Computed values

Formula; Symmetry; System; Theory; Result; experiment
tetragonal ZrO₂; -; -; LDA; mean electronic relative permittivity 5.578; electronic permittivity = 4.9 (tetragonal, average over directions)
MnNiAlSn intermetallic; F-43m; -; PW91; "density of states within about 0.2 eV of the Fermi level 0.616 states/eV per atom; mean Fermi velocity 3.267 10⁵ m/s; spin polarisation near the Fermi level -46.82 %; largest spin moment on one atom 3.610 μB"; -
calcium indium oxide Ca₂In₂O₅; Ima2; -; LDA; formation energy -2.5 eV per atom; -
ordered CuS₀.₅Se₀.₅; P3m1; -0.5% axial strain in the [11-20] direction; rev-vdW-DF2; "lattice constant a 3.879 Å; lattice constant c 17.00 Å; density 5.377 g/cm³; mean distance to the nearest neighbour 2.290 Å; shortest distance from Se to its first shell of neighbours 2.277 Å; longest distance from Se to its first shell of neighbours 2.413 Å"; -